Computed values

V2N (P-31m, trigonal), Na on the vanadium site, chemical-potential range limited by precipitation of the pure elements or by vacancies forming spontaneously, without other compounds as competing phases by r2SCAN (remark: not checked against measurements) => solution energy of Na under V-rich conditions, relative to bulk Na 3.42 eV, solution energy of Na under N-rich conditions, relative to bulk Na 1.77 eV
NiSi (Pnma), Cd on Ni's site by r2SCAN (remark: not checked against measurements) => dissolution energy of Cd with elemental bulk Cd and Ni as reference states 3.65 eV
TiAlN2 (I41/amd, tetragonal), Cl at a vacancy trap on the N sublattice, Cl, neighbours 3×Al, 3×Ti, 2×N, cost of the vacancy included, Cl extracted from HCl liberating H2, removed N returned to the pure element by PBEsol on rescaled r2SCAN geometries (remark: not checked against measurements) => solution energy E_sol excluding zero-point energy 5.75 eV, zero-point-corrected dissolution energy (zero-point term from r²SCAN) 5.77 eV
Mo_i in amorphous ZrO2, charge state q = +5, electron chemical potential at midgap, average over the cells' most stable sites by r2SCAN+rVV10 on r2SCAN geometries (remark: not checked against measurements; a learned potential made the glass) => solution energy referenced to bulk Mo -0.38 eV, insertion energy relative to an isolated Mo atom -6.37 eV
TaN (P-6m2, hexagonal), Na interstitial defect by optB86b-vdW on r2SCAN geometries (remark: not checked against measurements; a structure wasn't relaxed in its final electronic state) => solution energy of Na relative to bulk Na 10.81 eV
an extra Ni atom in amorphous Hf2Si2O5N2, charge +3, Fermi level at mid-gap, mean over cells' lowest sites by HSE06 on r2SCAN geometries (remark: not checked against measurements; a learned potential made the glass; charge or spin leaves the guest in some cells) => insertion energy relative to an isolated Ni atom -0.83 eV
AuAl2 (Fm-3m), Ta on Au's site by optB86b-vdW on r2SCAN geometries (remark: not checked against measurements) => dissolution energy of Ta with elemental bulk Ta and Au as reference states 4.03 eV
Mo2C (Pbcn), Re on Mo's site by r2SCAN (remark: not checked against measurements) => dissolution energy of Re with elemental bulk Re and Mo as reference states 0.54 eV
Ti2CN (I41/amd), interstitial Sn, an ordered alloy by optB86b-vdW on r2SCAN geometries (remark: not checked against measurements; it pushes an atom of N off its site) => solution energy of Sn relative to bulk Sn 12.22 eV
Ru2Al3 (I4/mmm, tetragonal), Bi on the Ru site by PBEsol on r2SCAN geometries (remark: not checked against measurements) => dissolution energy of Bi with elemental bulk Bi and Ru as reference states 4.05 eV
W2N (I41/amd, tetragonal), La on the W site by RPBE on r2SCAN geometries (remark: not checked against measurements; the host's order may not be its lowest) => dissolution energy of La with elemental bulk La and W as reference states 0.74 eV
Ta2C (P-3m1, trigonal), Cr on the Ta site by RPBE on r2SCAN geometries (remark: not checked against measurements) => dissolution energy of Cr with elemental bulk Cr and Ta as reference states 1.44 eV
TiAl3 (I4/mmm, tetragonal), K on the Ti site by optB86b-vdW on r2SCAN geometries (remark: not checked against measurements) => dissolution energy of K with elemental bulk K and Ti as reference states 4.83 eV
CoAl (Pm-3m, cubic), P at a vacancy trap on the Al sublattice, 8 Co and 6 Al around the P atom, energy to form the vacancy counted, P2 gas as the P source, removed Al placed in a pure Al reservoir by r2SCAN (remark: not checked against measurements; run without spin, though r2SCAN would give the crystal moments) => solution energy E_sol excluding zero-point energy 0.14 eV, ZPE-corrected solution energy 0.17 eV
MoC (P-6m2, hexagonal), Cd interstitial defect by optB86b-vdW on r2SCAN geometries (remark: not checked against measurements; it pushes an atom of C off its site) => solution energy of Cd relative to bulk Cd 11.92 eV
an extra P atom in amorphous ZrB2, relaxed from the largest voids, mean over sites by RPBE on r2SCAN geometries (remark: not checked against measurements; a learned potential made the glass) => solution energy referenced to bulk P 0.08 eV
Mo3Al (Pm-3n), Re on Mo's site, rich limits set by the pure elements or spontaneous vacancies, ignoring other compounds by optB86b-vdW on r2SCAN geometries (remark: not checked against measurements) => solution energy of Re under Mo-rich conditions, relative to bulk Re 0.09 eV, solution energy of Re under Al-rich conditions, relative to bulk Re -0.22 eV
NbN (P-6m2, hexagonal), Sb on the Nb site, chemical-potential range limited by precipitation of the pure elements or by vacancies forming spontaneously, without other compounds as competing phases by RPBE on r2SCAN geometries (remark: not checked against measurements) => solution energy of Sb under Nb-rich conditions, relative to bulk Sb 5.29 eV, solution energy of Sb under N-rich conditions, relative to bulk Sb 3.38 eV
amorphous Zr2Al2O7, one Ne atom, at one cell's lowest site, centred 2.55 Å from the nearest atom of the undisturbed glass, closest contact Ne to O 2.61 Å by r2SCAN+rVV10 (remark: not checked against measurements; a learned potential made the glass) => E_sol (vs. free gas, < 0 if bound) 0.24 eV, zero-point energy (ZPE) contribution to the energy of solution 0.03 eV
non-crystalline Hf2Si2O5N2, one H2O molecule, min.-energy site, 1 cell, d(center–nearest atom) = 2.17 Å in pristine glass, min. contact d(H···O) = 1.76 Å by PBE0-D3(BJ) on r2SCAN+rVV10 geometries (remark: not checked against measurements; a learned potential made the glass; for the intact gas, which may also react with the glass) => E_sol (vs. free gas, < 0 if bound) -0.81 eV
Mo3Si (Pm-3n, cubic), Pt on the Mo site, chemical-potential range limited by precipitation of the pure elements or by vacancies forming spontaneously, without other compounds as competing phases by RPBE on r2SCAN geometries (remark: not checked against measurements) => solution energy of Pt under Mo-rich conditions, relative to bulk Pt 1.19 eV, solution energy of Pt under Si-rich conditions, relative to bulk Pt 0.78 eV
ZrC (Fm-3m, cubic), Mo on the Zr site, chemical-potential range limited by precipitation of the pure elements or by vacancies forming spontaneously, without other compounds as competing phases by optB86b-vdW on r2SCAN geometries (remark: not checked against measurements) => solution energy of Mo under Zr-rich conditions, relative to bulk Mo 1.16 eV, solution energy of Mo under C-rich conditions, relative to bulk Mo -0.02 eV
ZrSi2 (Cmcm), interstitial P, most stable site, P takes a site of Si and pushes that atom out, P next to 3 Si and 4 Zr, host Si displaced off the lattice sites, P taken from P2 gas by r2SCAN (remark: not checked against measurements) => solution energy E_sol excluding zero-point energy 2.01 eV, ZPE-corrected solution energy 2.04 eV
WN (Pm-3m, cubic), Cl at a vacancy trap on the W sublattice, Cl at W vacancy, 3 W and 7 N neighbours, host N displaced off lattice sites, vacancy formation included, Cl2 gas and elemental W references by r2SCAN (remark: not checked against measurements) => solution energy E_sol excluding zero-point energy 3.04 eV, ZPE-corrected solution energy 3.08 eV